Simulation summary

- RuRh3 [I4/mmm], (100) surface, t_film = 3.8 Å: r2SCAN+rVV10 near-Fermi-level density of states (DOS, window half-width ≈ 0.2 eV) 1.818 states/eV per atom
- In3Al5P6As2 [Pm], Hg_In (site 2 of 3), 1 out of 6: DFT-r2SCAN computed widest band gap in the vicinity of the Fermi level 1.431 eV, computed highest occupied to lowest unoccupied eigenvalue gap 0.000 eV
- Ba2GeSe4 [P21/m], Te_Se (site 2 of 3), 1 out of 16: DFT-r2SCAN a-axis lattice constant 7.137 Å, lattice parameter b 7.154 Å, lattice parameter c 9.241 Å, ⟨d_NN⟩ at the dopant site 2.574 Å, volume change per atom 1.319 %
- La2Cu2O5 [Pbam], (100) surface, t_film = 10.8 Å: HSE03 computed band gap E_g 0.0 eV
- Ag3BiSe4 [Pmn21], As substituting for Se (site 1 of 3), 1 in 16: OFR2 (remark: doubtful: it includes the strain energy of another functional's geometry) energy of substitution 0.8 eV
- NiGaF6 [R-3], Cd substituting for Ga, 1 in 4: DFT-r2SCAN near-Fermi-level density of states (DOS, window half-width ≈ 0.4 eV) 0.180 states/eV per atom, spin polarization around the Fermi energy 44.40 %, total spin magnetic moment of the cell 4.426 μB, maximum atom-resolved spin moment 2.130 μB
- Pt4CuGa [C2/m], (110) surface, 10.8 Å film: DFT-HSE06 (remark: doubtful: it includes the strain energy of another functional's geometry) surface energy γ 1.7 J m⁻²
- Ru5Ni5IrCo [Imm2]: DFT-PBEsol near-Fermi-level density of states (DOS, window half-width ≈ 0.4 eV) 1.384 states/eV per atom, spin polarization around the Fermi energy -8.21 %, maximum atom-resolved spin moment 1.436 μB, ΔH_mix relative to Ru5Ir6Co (Immm) and Ru5Ni6Co (Immm) 4.828 meV atom⁻¹
- RuPt2 [I4/mmm], Ru_Pt[0], 27 atoms/cell: DFT-PBEsol near-Fermi-level density of states (DOS, window half-width ≈ 0.4 eV) 1.257 states/eV per atom
- CaFeSbO5 [C2/c], Ni_Fe, 1 out of 4: optB88-vdW (remark: doubtful: it includes the strain energy of another functional's geometry) energy of substitution 2.1 eV
- LaTiNO2 [P1], As_O (site 6 of 8), 6.25% As-doped: HISS (remark: doubtful) computed widest band gap in the vicinity of the Fermi level 1.523 eV
- TiS2I2 [C2/m], neutral Ti-on-I antisite, 30-atom cell: vdW-DF-cx total spin magnetic moment of the cell 3 μB, maximum atom-resolved spin moment 1.306 μB